First-principles data

1. β-gallia (space group C2/m, No. 12), Hg substitutional on Ga (Hg_{Ga}), charge +1, spin 1, on the Ga site with 6 O at a mean 2.00 Å, about Cs symmetry: r2SCAN on HSE06 geometries net spin on all the Ga atoms -0.01 electrons, net spin on all the Hg atoms 0.41 electrons, net spin on all the O atoms 1.60 electrons
2. wurtzite GaN (space group P63mc), Li on Ga's site next to P on N's site, charge -1, spin 1/2, about C3v symmetry: HSE06 hybrid DFT net spin on all the Ga atoms 0.06 electrons, net spin on all the Li atoms 0.04 electrons, net spin on all the N atoms 0.38 electrons, net spin on all the P atoms 0.52 electrons